Simulation summary

Crystal, Space group, System, Method, Remark, Result
ordered Cd0.5Zn0.5S0.75Se0.25(11-20) slab, "R3m, no. 160", 10.0 Å thick film, r²SCAN, -, valence band maximum below the vacuum level 6.11 eV
ordered In0.5Al0.5S, "I4/mcm, no. 140", -, SCAN+rVV10, -, D(E) averaged from about 0.2 eV below to about 0.2 eV above E_F 0.054 states/eV per atom
Hf1 Pt12 Sc3, "P4/mmm, no. 123", "neutral Sc vacancy defect (site 1 of 2), 32-atom host supercell", GGA-PBEsol, -, D(E) averaged from about 0.4 eV below to about 0.4 eV above E_F 0.643 states/eV per atom
Au1 C2 In1 Ti4, "P-6m2, no. 187", "substitutional Pb on the In site, 1 in every 4 substituted", r²SCAN, -, energy of substitution 0.31 eV
ordered Mg0.1Zn0.4Cd0.1Hg0.4Se0.4Te0.6, "P1, no. 1", -, PBEsol+D3, doubtful: it includes the strain energy of another functional's geometry, ΔE_f -0.34 eV/atom
Ga1 Ni1 Ta1, "P31m, no. 157", "substitutional Ge on the Ga site, 1 in every 9 substituted", r²SCAN, -, energy of substitution 0.31 eV
MgYPdAu, -, "(110) film, about 12 Å thick, with Zn for the outermost Au", HSE, -, calculated VBM–CBM gap 0.00 eV
Br5 Cs2 I1 Ti1(100) slab, "I4mm, no. 107", 3.8 Å thick film, GGA-PBEsol, -, surface formation energy 0.10 J m⁻²